Calculated properties

Crystal & System & Method & Remark & Ionization potential [eV] \\
\hline
AsP & sheet, -0.75% biaxial strain in its plane & rSCAN & - & 4.66 \\
GeSb2Se4 & sheet & DFT (r2SCAN) & doubtful & 4.94 \\
CrSiTe3 & sheet, biaxial in-plane strain ε = +3% & DFT (LDA) & - & 5.64 \\
InTe & sheet, in the InSe lattice & PBE0@PBE & - & 5.73 \\
HfSnS4 & sheet, in the TiSnS4 lattice & HSEsol & - & 6.79 \\
Sb2Te3 & sheet, uniaxial Δa/a0 = -1.6%, with a the shortest lattice vector & DFT (LDA) & - & 5.06 \\
PbS & sheet & DFT-PBE & - & 4.50 \\
SnSeTe & sheet & rSCAN & doubtful & 5.79 \\
Sn3PbS2Se2 & sheet, biaxial in-plane strain ε = +1.5% & DFT-PBEsol & doubtful & 4.63 \\
PtTe2 & sheet & hybrid DFT (HSE06) & - & 5.07 \\
Ga6Se5S & sheet & DFT-PBE & doubtful & 5.86 \\
Bi2OSe2 & sheet & PBE+D3(BJ) & - & 5.30 \\
SnSe & sheet, biaxial in-plane strain ε = +1.2% & DFT (LDA) & - & 4.59 \\
Ga3N3H2 & sheet & DFT-PBEsol & doubtful & 2.12 \\
WMo2S4TeSe & sheet, +1.5% biaxial strain in its plane & PBE0@PBE & doubtful & 5.84 \\
Ge2SSe & sheet, biaxial in-plane strain ε = +2% & r2SCAN+rVV10 & - & 4.78 \\
In4TeS3 & sheet & DFT-PBE & doubtful & 5.60 \\
MgCdCl4 & sheet, +2% in-plane uniaxial strain perpendicular to the shortest lattice vector & DFT-PBEsol & - & 7.97 \\
ScGe2SbSe5 & sheet, biaxial in-plane strain ε = -3% & hybrid DFT (HSE06) & doubtful & 4.49 \\
ReNbS2Te2 & sheet & DFT (r2SCAN) & doubtful & 4.46 \\
CdBr2 & sheet & PBE0@PBE & - & 8.54 \\
GeCrTe3 & sheet, +3.6% biaxial strain in its plane & DFT (LDA) & - & 5.59 \\
HfZrS4 & sheet, biaxial in-plane strain ε = -2% & DFT (LDA) & - & 6.31 \\
In2SeS & sheet, biaxial in-plane strain ε = +1.2% & DFT-PBE & doubtful & 6.35 \\
GeSb2Te4 & sheet, ΔL/L0 = +1% along the in-plane direction orthogonal to a shortest lattice vector, other dimensions clamped & rSCAN & doubtful & 4.75 \\
SnO & sheet & DFT-PBE & - & 5.39 \\
WS2 & sheet, biaxial in-plane strain ε = +1.5% & DFT (LDA) & - & 5.96 \\
BSb & sheet & DFT-PBE & - & 4.50 \\
GeAsSe & sheet, +2% in-plane uniaxial strain perpendicular to the shortest lattice vector & DFT-PBE & - & 5.66 \\
WMoTe4 & sheet & BLYP & - & 4.46 \\
WPCl & sheet & DFT (r2SCAN) & doubtful & 6.61 \\
PbI2 & sheet, biaxial in-plane strain ε = +2% & TPSS & - & 6.59 \\